Computed values

Calculations on interstitial H near the interface of Si3N4 on the polar faces of GaN (0.2 Å into the amorphous Si3N4 from interface 2, the N face, (000-1), of GaN against Si3N4, bonded to 1 N at charge +1, bonded to 1 N at charge -1, Fermi level at the VBM of GaN, against H2 molecules) with hybrid DFT (HSE06) (remark: one site in one model; the H stays a proton, with its electrons on the stack's own atoms; its depth differs with its charge; not checked against measurements) yield a formation energy of the defect with charge q = -1 of 2.42 eV.

With DD-PBE0, we obtain for an interstitial O₂ molecule in a-InGaZnO of composition In:Ga:Zn = 1:4:1 (next to a void, where at charge 0 it settles as triplet-state O₂, both O atoms lacking metal bonds, Fermi level at the bottom of the conduction band, O₂ gas as the reference state) (remark: a learned potential made the glass; not checked against measurements, and a related check on crystals missed; without dispersion; one site in one model) a formation energy at charge 0 of 1.24 eV, a formation energy at charge -1 of -0.18 eV and a formation energy at charge -2 of -1.11 eV.

Calculations on interstitial Cl in amorphous InGaZnO4 (cooled at 270 K/ps) (at a site where it rests at charge -1 as a chloride ion, with Cl bonded to Zn at 2.38 Å, Zn at 2.41 Å, In at 2.67 Å, Fermi level at the conduction band minimum, against ½Cl2) with DD-PBE0 (remark: a learned potential made the glass; not checked against measurements; one site in one model; includes a lasting rearrangement of the glass) yield a formation energy at charge -1 of -1.34 eV.

Calculations on nitrogen substituting for oxygen in amorphous indium gallium oxide with In:Ga = 1:1 (O site originally coordinated by two Ga (1.84, 1.84 Å) and one In (2.18 Å), Fermi level at the CBM, referenced to ½N₂ and ½O₂) with DD-PBE0 (remark: a learned potential made the glass; not checked against measurements, and a related check on crystals missed; one site in one model; includes a lasting rearrangement of the glass) yield a formation energy at charge +1 of 5.32 eV.

Calculations on SiClN(C(CH3)(NCH3))(CH3) adsorbed on Sc/Si-terminated ScSi(010) (axes c < a < b) with r2SCAN+rVV10//rev-vdW-DF2 (remark: the same calculation in rev-vdW-DF2 missed its lab check; the program warned about an electronic state; some starts fell apart, so it may be short-lived) yield an E_f vs. CH₄(g), NH₃(g), SiH₄(g), HCl(g) and H₂(g) of 1.65 eV.

With rev-vdW-DF2, we obtain for star-C4 adsorbed on Al/Sc-terminated Al3Sc(111) (star-C4: three bare carbon atoms around a fourth) (remark: this method missed its lab check) an energy of formation from CH₄(g) and H₂(g) of 6.78 eV.

With HSE06 (relaxed in HSE06), we obtain for F on O's site in amorphous In-Ga-Zn oxide (In:Ga:Zn = 1:3:2) (at an O site originally bonded to Ga at 1.82 Å, Ga at 1.83 Å, Zn at 1.99 Å, Fermi level at the conduction band minimum, against ½F2 and ½O2) (remark: a learned potential made the glass; not checked against measurements; one site in one model; the ion has left its site, so it's more like an interstitial near a neutral vacancy) a formation energy at charge -1 of 0.52 eV.

With DFT (r2SCAN), we obtain for an interstitial O₂ molecule in a-InGaZnO of composition In:Ga:Zn = 2:1:3 (at a site next to a void, relaxing in charge state 0 to triplet O₂ with one O–Zn bond of 2.15 Å and the other O not bonded to any metal, Fermi level at the CBM, relative to O₂ gas) (remark: a learned potential made the glass; not checked against measurements, and a related check on crystals missed; without dispersion; one site in one model) a formation energy at charge 0 of 0.91 eV and a formation energy at charge -1 of 0.58 eV.

Calculations on Ni(CH3CH(CH2)CH3)Cl adsorbed on Al/Ni-terminated NiAl(110) with r2SCAN+rVV10//rev-vdW-DF2 (remark: the same calculation in rev-vdW-DF2 missed its lab check) yield an energy of formation from Ni(s), CH₄(g), HCl(g) and H₂(g) of 1.85 eV.

With RPBE//rev-vdW-DF2, we obtain for the CH₂CH₂OH adsorbate on Co(0001) (remark: the same calculation in rev-vdW-DF2 missed its lab check) an E_form (ref. CH₄(g), H₂O(g), H₂(g)) of 2.95 eV.

Calculations on Ru(PhEt) adsorbed on Ru(10-11) (PhEt: ethylbenzene) with RPBE//rev-vdW-DF2 (remark: the same calculation in rev-vdW-DF2 missed its lab check) yield a formation energy with Ru(s), CH₄(g) and H₂(g) as reference states of 8.25 eV.

Calculations on MoO(OH) adsorbed on Si-terminated Mo3Si(110) with optB88-vdW//rev-vdW-DF2 (remark: the same calculation in rev-vdW-DF2 missed its lab check) yield a formation energy with Mo(s), H₂O(g) and H₂(g) as reference states of -1.52 eV.